Calculated properties

Formula & Space group & Theory & Remark & ΔH$_{mix}$ relative to InTe (Fm$\bar{3}$m) and InP (Fm$\bar{3}$m) [meV atom⁻¹] \\
\hline
In$_2$PTe & P4/mmm & TM & doubtful: the cell and its end members may not have kept one structure & 116.1 \\